First-principles data

orthorhombic NiCo3Fe4 in Cmmm, -1.5% biaxial strain in the (001) plane
functional: DFT-LDA
volume: 10 Å³/atom

tetragonal BaH2GeO4 in I-42d
functional: HSE06@PBE
calculated smallest direct gap: 6.255 eV

cubic Zr3N4 in I-43d
functional: SevenNet-l3i5 (machine-learned potential)
bulk modulus: 136 GPa
experiment: Zr3N4 (cubic, I-43d): bulk modulus = 224 GPa

monoclinic Zn3PbSeSTe2 in Cm
functional: DFT (PBE)
transverse speed of sound in a polycrystal: 1.545 km/s
elastic Debye temperature: 169.4 K

trigonal Sn3S4Se2 in P-3m1, P-3m1 order with 17% unlike pairs
functional: PET-MAD-S 1.6+D3(BJ) (machine-learned potential)
energy of formation: -0.5 eV/atom

monoclinic In2TeS in P2_1/m
functional: DFT-LDA
remark: doubtful: it includes the strain energy of another functional's geometry
energy relative to the Fmmm order: -15.26 meV/atom

Ga4N3F3 in C2
functional: DFT (PBEsol)
hole mass (harmonic mean over directions): 1.202 m_e

VNbO4 in P-421m, -1.6% biaxial strain in the (110) plane
functional: DFT (PBEsol)
lattice constant a: 4.656 Å
lattice constant c: 5.801 Å
density: 5.489 g/cm³
mean distance to the nearest neighbour: 1.944 Å
shortest distance from Nb to its first shell of neighbours: 1.946 Å
longest distance from Nb to its first shell of neighbours: 2.040 Å

monoclinic AlYLa2O6 in Pm
functional: SevenNet-l3i5 (machine-learned potential)
remark: without LO-TO splitting
top optical phonon: 680 cm-1

tetragonal BAlN2 in P-4m2
functional: HSE06 hybrid DFT
calculated smallest direct gap: 4.402 eV

trigonal Al2SeS in P3m1, P3m1 order with 0% unlike pairs
functional: rSCAN
remark: doubtful: it includes the strain energy of another functional's geometry
energy relative to the P-6m2 order with 33% unlike pairs: 0.018 meV/atom

monoclinic Zn2MgS3 in Cc, +1.8% shear strain between [001] and [010]
functional: DFT-LDA
mean distance to the nearest neighbour: 2.316 Å
shortest distance from Zn to its first shell of neighbours: 2.295 Å
longest distance from Zn to its first shell of neighbours: 2.313 Å

orthorhombic Bi2S2ICl in Pmn2_1
functional: DFT-LDA
hole mass (harmonic mean over directions): 0.902 m_e

orthorhombic NbTaAs2 in Imm2, +1% biaxial strain in the (001) plane
functional: PET-OMat-S (machine-learned potential)
energy relative to the unstrained cell: 3.368 meV/atom
mean in-plane stress, positive in tension: 3.018 GPa

cubic La4MgP4O in P-43m
functional: MACE-MPA-0 (machine-learned potential)
bulk modulus: 68 GPa

PdNb2S3Se3 in Cm, +0.8% uniaxial strain along [010]
functional: PBE+D3(BJ)
calculated band gap: 0.0 eV